{"formula": "baddeleyite-type hafnium dioxide", "case": "complex of the H interstitial and the F interstitial, charge +1, spin 1/2, about C1 symmetry, nucleus: Hf with 7 O at 2.07 to 2.20 Å, 2.17 Å from the atom with the most spin", "xc": "DD-PBE0 on HSE06 geometries", "remark": "the isotropic part lacks core polarization", "isotropic hyperfine coupling constant of ¹⁷⁷Hf [MHz]": -18.2, "¹⁷⁷Hf anisotropic hyperfine parameter b (A∥ = a + 2b) [MHz]": -0.76}
{"formula": "hafnium zirconate", "sg": "Pc", "case": "complex of an O monovacancy and a substitutional Al impurity at the Hf site, polar orthorhombic phase, Hf and Zr in alternate (001) planes, charge 0, spin 1/2, on the O site with 2 Hf and 2 Zr at a mean 2.19 Å, about C1 symmetry, nucleus: Hf with 7 O at 2.07 to 2.25 Å, 3.77 Å from the atom with the most spin", "xc": "DFT-HSE06", "remark": "hardly checked against measurements for such a metal; the isotropic part lacks core polarization", "isotropic hyperfine coupling constant of ¹⁷⁷Hf [MHz]": 13.2, "¹⁷⁷Hf anisotropic hyperfine parameter b (A∥ = a + 2b) [MHz]": 0.53}